First-principles data

formula, space group, case, functional, remark, result
amorphous InGaZnO₄ with a low mass density of 5.24 g cm⁻³, -, "O atom (bonded to 2 Ga and 1 Zn; 3.10 Å from the defect) at interstitial H (charge -1; as a hydroxyl; nearest metals Zn at 2.4 Å, Zn at 2.4 Å, Ga at 2.6 Å, In at 2.9 Å and In at 3.5 Å)", r2SCAN meta-GGA, "such values missed their lab check; a learned potential made the glass; it may ionize in a larger cell; metals trap two of the electrons, and in HSE06 such forms are almost never as stable as charge +1", ¹⁷O quadrupole coupling constant (C_Q) 5.72 MHz; asymmetry ηQ of the quadrupole coupling tensor 0.24
the gas-phase reaction CH3NHCH2CH2N(CH3)CH3 → CH3NHCH2CH2NCH3 + CH3, -, -, rev-vdW-DF2//PBE0-D3(BJ), not checked against measurements, reaction enthalpy ΔrH at T = 298 K 308.2 kJ/mol
"Cu (111), bare", -, "reaction toluidine → C7H8N* + H* (by C-H scission; toluidine = p-toluidine), surface cell area 0.88 nm²", rev-vdW-DF2//r²SCAN+rVV10, r2SCAN+rVV10 missed its lab check on barriers, activation barrier relative to the adsorbed state 1.42 eV; transition-state energy relative to the separated reactants 0.44 eV
P replacing Si at the (110) twin boundary in NiSi with the MnP structure, -, solute coverage of one atom per 0.68 nm², r2SCAN meta-GGA, not checked against measurements; the fracture surfaces are metastable, "Δ(2γ_int) per solute atom in the Rice-Wang model, solute in the as-cleaved position (negative = embrittling) -0.70 eV; change in ideal work of separation per area, solute remaining where cleavage leaves it -0.16 J m-2; FS segregation energy of the solute from a substitutional site in bulk NiSi, solute remaining at the site exposed by cleavage (negative = bound) -0.80 eV"
polar orthorhombic (Pca21) Hf0.75Zr0.25O2 with uncompensated vacancies on 4.69% of the O sites, -, "stress-free, one quasi-random Hf24Zr8O61 cell, lowest unconstrained path found for polarization reversal in 32 formula units", HSE06 on r²SCAN+rVV10 geometries, the saddle is unconfirmed, computed band-gap energy (at the transition state) 1.86 eV
dissociation of adsorbed CH₃NH into CH₃N* and H* on Si-terminated CoSi₂(111), -, -, r²SCAN+rVV10//rev-vdW-DF2, not checked against measurements, energy of reaction with all species adsorbed separately 0.81 eV
single Fe atom on freestanding 1H-MoTe₂ monolayer with an Te divacancy formed by removing the top and bottom Te atoms of one column, -, -, HSE06+rVV10 on r²SCAN+rVV10 geometries, the same calculation in r2SCAN+rVV10 missed its lab check, "binding energy at the most stable site, relative to the free atom (positive = bound) 3.27 eV; penetration transition-state energy vs. free atom -2.41 eV; energy at the most stable site relative to an adatom on the pristine sheet -2.15 eV; energy relative to an adatom on the pristine sheet at the transition state for passing through -1.28 eV"
one Cu atom adsorbed on two Nb monolayers grown pseudomorphically on Mo(110), -, -, transition-state theory on PBEsol with r²SCAN+rVV10's prefactor, not checked against measurements; the added element's arrangement is assumed, single-path hopping rate in the most favorable direction at 25 °C 5.3e+07 s⁻¹; single-path hopping rate in the most favorable direction at 100 °C 4e+08 s⁻¹; single-path hopping rate in the most favorable direction at 250 °C 3.9e+09 s⁻¹; single-path hopping rate in the most favorable direction at 400 °C 1.4e+10 s⁻¹
"bare Ge(100), with buckled dimers (p(2×2))", -, "O atom (bonded to 2 Ge of the surface) of reacted O2 (split into 2 × O (on Ge)), coverage 0.78 per nm²", PBEsol ΔSCF on r²SCAN+rVV10 geometries, other products may be lower, "O 1s binding energy (referenced to the vacuum level of the adsorbate-free surface, calibrated to one measured line) 534.66 eV"
adsorbed cyclo-CH₂CH₂CH₂CH₂CHCH on the (110) surface of tungsten, -, -, detailed balance with unit sticking on RPBE//rev-vdW-DF2, the same calculation in rev-vdW-DF2 missed its lab check on binding energies, log10(kd/s⁻¹) for desorption at 200 °C 12.4; log10(kd/s⁻¹) for desorption at 300 °C 13.3; log10(kd/s⁻¹) for desorption at 400 °C 14.0
an O vacancy with added Se near the interface of amorphous Al2O3 on amorphous InGaZnO4, -, 0.6 Å into the amorphous Al2O3 from interface 1, r2SCAN meta-GGA, one site in one model; the passivant doesn't stay bonded at the defect; includes a wider rearrangement of the stack; its depth differs with its charge; the same calculation in HSE06 missed its lab check, thermodynamic transition level ε(+4/+2) relative to the valence band maximum of amorphous InGaZnO₄ 0.79 eV
tetragonal WSi₂(112) slab with Si termination and a N(CH₃)₂ adsorbate layer, -, supercell area of 1.24 nm², rev-vdW-DF2, not checked against measurements, "mean formation energy per adsorbate at 0.8 per nm², referenced to CH₄(g), NH₃(g) and H₂(g) 0.57 eV; mean formation energy per adsorbate at 1.6 per nm², referenced to CH₄(g), NH₃(g) and H₂(g) 0.55 eV; mean formation energy per adsorbate at 2.4 per nm², referenced to CH₄(g), NH₃(g) and H₂(g) 0.59 eV; mean formation energy per adsorbate at 3.2 per nm², referenced to CH₄(g), NH₃(g) and H₂(g) 0.62 eV; mean formation energy per adsorbate at 4.0 per nm², referenced to CH₄(g), NH₃(g) and H₂(g) 0.68 eV; mean formation energy per adsorbate at 4.8 per nm², referenced to CH₄(g), NH₃(g) and H₂(g) 0.77 eV"
an isolated pair of neutral K and Os atoms, -, "lowest electronic state found, relative to the separate atoms", scalar-relativistic CCSD(T), not checked against measurements, potential energy of interaction with the atoms 0.5 Å apart 1934.3 eV; potential energy of interaction with the atoms 0.6 Å apart 1073.1 eV; potential energy of interaction with the atoms 0.7 Å apart 629.2 eV; potential energy of interaction with the atoms 0.8 Å apart 374.5 eV; potential energy of interaction with the atoms 0.9 Å apart 227.3 eV
In₄Sr, C2/m, "relaxed using the r2SCAN functional, b the shortest axis and a the longest", r2SCAN meta-GGA, -, "ρλ product (constant mean free path, from the direction-averaged conductivity) 24.8 ×10⁻¹⁶ Ω m²"
rock-salt MgO supercell with 1 of its 16 Mg atoms replaced by Be, -, "(001) film, -1% epitaxial strain, Cm phase", DD-PBE0 on r²SCAN+rVV10 geometries, not checked against measurements, computed band-gap energy 8.08 eV
eta2-AlCu, -, "(111)-oriented single crystal, current in the (111) plane at 90° to [11̄0], completely diffuse boundary scattering at the surfaces", r²SCAN + a Boltzmann size-effect model, not checked against measurements; its bulk resistivity comes from a calculation that missed its lab check, resistivity of a 5 nm wide square wire at 295 K 26.5 uOhm cm; resistivity of a 10 nm wide square wire at 295 K 15.4 uOhm cm; resistivity of a 20 nm wide square wire at 295 K 9.72 uOhm cm
dissociative electron attachment to gas-phase Mo(C₂H₄)(CO)₅ producing Mo(C₂H₄)(CO)₄⁻ and CO, -, -, r²SCAN-D4//ωB97X-D3(BJ), not checked against measurements, thermochemical threshold Eth(0 K) -0.20 eV
diamond cubic Si, Fd3̄m, "Sn_Si-Au_Si associate, charge -1, atom: Si with 3 Si at 2.33 to 2.34 Å and 1 Au at 2.36 Å, 2.4 Å from the defect", r²SCAN ΔSCF, such values missed their lab check; one k-point can split like atoms by about 0.3 eV; the frozen core may make Si's shifts 10 to 20% too large, Si 2p XPS chemical shift relative to the defect-free host -0.94 eV; initial-state contribution to the Si 2p core-level shift relative to the perfect crystal -0.88 eV; final-state contribution to the Si 2p core-level shift relative to the perfect crystal -0.06 eV
gaseous AuMe3⁺, -, "doublet, cation of: trimethylgold", ωB97X-D3(BJ), -, shortest Au–C bond length (central atom to ligand) 2.034 Å; center-to-ligand d_max(Au–C) 2.141 Å; minimum C-Au-C angle 93 deg; maximum C–Au–C valence angle 162 deg
amorphous Al2O3 on β-Ga2O3(-201), -, Ga atom (bonded to 4 O at 1.83 to 1.92 Å; 0.4 Å into the β-Ga2O3 from the interface) in a stack, r²SCAN ΔSCF on HSE06 geometries, atoms' shifts narrowly missed their lab check; one small model of the interface; the glass has partly ordered, "EB(Ga 2p) − mean EB(Ga 2p, β-Ga₂O₃ interior) 0.26 eV"
"β-Si₃N₄(0001) surface with OH and NH densities of 6.0 and 6.0 nm⁻², respectively", -, "reaction O-H* + Mo(cht)(CO)3 → O-Mo(CO)3(cht·H)* (Mo(cht)(CO)3 = tricarbonyl(cycloheptatriene)molybdenum), surface cell area 1.50 nm²", ωB97M-V//r²SCAN+rVV10, r2SCAN+rVV10 missed its lab check on barriers; the slab has a lower form, activation barrier relative to the adsorbed state 1.51 eV; transition-state energy relative to the separated reactants 0.64 eV
aqueous cleavage of the Sc-N bond of Sc(OH)2(H2O)-NHSc(OH)2(H2O) (a cluster model of ScN) by H2O2 (keeping its O-O bond), -, "3 added explicit waters, c(etchant) = 1 mol/L, via initial addition of the new group to the metal", LC-ωPBE-D3(BJ)/SMD//B3LYP-D4, "this method missed its lab check; includes the metal's uptake of water; the metal may hold too few waters; forms with a further bridge, which can be much lower, were left out", "ΔGRC relative to isolated reactants (T = 25 °C) -41.2 kJ/mol; G(TS1) − G(separated reactants) for Sc–O formation at 25 °C -35.9 kJ/mol; relative Gibbs energy of intermediate 1 (bond intact, new group other than H2O on the metal center, 25 °C, separated reactants = 0) -52.7 kJ/mol; free energy of the hydrogen-transfer transition state TS2 with respect to the isolated reactants at 25 °C -50.7 kJ/mol; ΔG of the second intermediate vs. separated reactants (bond intact, new ligand other than H2O on the metal, 25 °C) -63.0 kJ/mol; Gibbs free energy of TS3 (Sc-N bond cleavage and H transfer) relative to the separated reactants at 25 °C -5.0 kJ/mol"
formation of surface-bound cyclopentadienyl and SiCl₃ from adsorbed cyclo[CH(SiCl₃)CHCHCHCH] on the Ni termination of δ-Ni₂Si(100) (lattice constants b < a < c), -, -, harmonic transition-state theory on RPBE//rev-vdW-DF2, -, "log10 of the rate constant of the forward reaction in s⁻¹ at 200 °C -3.2; log10 of the rate constant of the forward reaction in s⁻¹ at 300 °C -0.2; log10 of the rate constant of the forward reaction in s⁻¹ at 400 °C 1.9; common logarithm of the rate constant of the back reaction in s⁻¹ per site, at 300 °C and unit coverages -4.8; log10 of the reactive sticking coefficient at 300 °C -12.4"
the reaction CH3NH2* → CH3NH* + H* on N-terminated ε-TaN(10-11), -, -, harmonic transition-state theory on RPBE//rev-vdW-DF2, -, "log10 of the rate constant of the forward reaction in s⁻¹ at 200 °C 5.2; log10 of the rate constant of the forward reaction in s⁻¹ at 300 °C 6.5; log10 of the rate constant of the forward reaction in s⁻¹ at 400 °C 7.4; common logarithm of the rate constant of the back reaction in s⁻¹ per site, at 300 °C and unit coverages -1.9; log10 of the reactive sticking coefficient at 300 °C -0.2"